gaseous CoI2, name: cobalt diiodide / CCSD(T)//ωB97X-D3(BJ) (remark: not checked against measurements; probably a little low, as the bonds to iodine come out too short) / EA (vertical): 2.76 eV / VDE (anion): 2.85 eV
gaseous WO(NMe2), name: (dimethylamido)oxotungsten / B2GP-PLYP-D3(BJ)//ωB97X-D3(BJ) (remark: not checked against measurements) / EA (vertical): 1.05 eV
gaseous ZrO, name: zirconium monoxide / B2GP-PLYP-D3(BJ)//ωB97X-D3(BJ) (remark: not checked against measurements; a ground state's spin is unsure) / EA (vertical): 1.00 eV / EA (adiabatic): 1.08 eV
gaseous NiCl2(py), name: dichloro(pyridine)nickel / B2GP-PLYP-D3(BJ)//ωB97X-D3(BJ) (remark: not checked against measurements) / EA (vertical): 2.32 eV / EA (adiabatic): 2.39 eV / VDE (anion): 2.51 eV